First-principles data

[DFT-PBEsol] AgAl3Ni2 [P3m1]: softest optical mode frequency at q = 0 (negative if unstable) = 57.75 1/cm
[Stillinger-Weber (force field)] CdHg3Se8Zn4 [P3m1]: V/N = 25 Å³/atom
[WC] Ag3Ga [Pm-3m]: DOS near E_F (about ±0.2 eV) = 0.330 states/eV per atom, average v_F = 10.84 10⁵ m/s
[MS0] FePSe [Immm]: calculated energy band gap = 0.0 eV
[r²SCAN+D4] Br2LiO4Sb3 [Amm2]: softest optical mode frequency at q = 0 (negative if unstable) = 65.79 1/cm, mean electronic dielectric constant ε_∞ = 5.771, long-wavelength refractive index n_∞ averaged over polarisation directions = 2.402
[TASK] AsLiNa2Se4 [I-4]: onset energy of strong light absorption (abs. coeff. 10/μm) = 2.986 eV, reflectance at 589 nm = 15.52 %, 589 nm refractive index = 2.300, optical constant k at λ = 589 nm = 0.018, 193 nm refractive index = 1.885, optical constant k at λ = 193 nm = 1.442
[DFT-HSE06] CNbTi [P-3m1], P-3m1-type order, 12% pairs of dissimilar atoms: DOS near E_F (about ±0.4 eV) = 0.475 states/eV per atom
[PBEsol+SOC] TeV [Cmcm]: maximum spin magnetic moment on a single atom = 1.939 μB, magnitude of the largest atomic orbital magnetic moment = 0.014 μB
[DFT-HSE06] AsBaO6Sb [P312]: calculated direct band gap = 5.092 eV
[DFT-HSE06] NiO4V [P2/c], in the FeVO4 lattice: net magnetic moment μ = 0.2 μB/atom
[DFT-PBEsol] Al4GdIn2Y [P4/mmm]: B_0 = 72 GPa
[DFT-HSE06] Fe8MnNiPt2 [Pmm2]: DOS near E_F (about ±0.4 eV) = 0.293 states/eV per atom, spin polarization P close to the Fermi level = -41.30 %, maximum spin magnetic moment on a single atom = 3.915 μB